Calculated properties

At the r²SCAN level, the (100) surface of FeB (Cmcm) (4.2 Å film) shows a net magnetic moment of 1.04 μB/atom.
At the PBEsol+SOC level, the (100) surface of Rb2NiCl5 (I4mm) (7.0 Å film) shows a net magnetic moment of 0.12 μB/atom.
At the HSE level, manganese tetraboride(010) (Pnnm) (8.0-Å-thick slab) shows a net magnetic moment of 0.29 μB/atom.
According to r²SCAN, Fe2NiAs (I4/mmm) has a net magnetic moment of 1.49 μB/atom.